DFT results

With r2SCAN, we obtain for Nb₄V₂Si₅ (Ibam, orthorhombic) a calculated VBM–CBM gap of 0.00 eV.
Calculations on Ag₂SiTe₃ (Imm2, orthorhombic) with r2SCAN+rVV10 yield a calculated VBM–CBM gap of 0.00 eV.